Computed values

At the optB88-vdW level, monoclinic MgPb4Se5 (C2/m, #12) (remark: doubtful: it includes the strain energy of another functional's geometry) shows a ΔE_f of -0.8 eV/atom. At the PBEsol level, a (100) slab of As2CoLaNi (around 8 angstroms thick, outermost lanthanum swapped out for neodymium) shows a net magnetization of 0.4 μB per atom. According to HSE06, the (10-10) face of hexagonal Ca2Mg3Zn (P63/mmc, #194) (5.3 Å slab) (remark: doubtful: it includes the strain energy of another functional's geometry) has a surface formation energy of 0.7 J/m^2. According to PBEsol, a neutral gallium-site vacancy (12-fold site) in tetragonal CoGa5U (P4/mmm, #123) (calculated in a cell of 28 atoms) has a density of electronic states g(E) within roughly 0.4 eV on either side of the Fermi level of 0.993 states/eV per atom, a spin polarisation in the vicinity of the Fermi level of 23.95 %, a cell spin magnetic moment of 2.845 μ_B and a largest local spin magnetic moment μ_spin of 0.717 μ_B.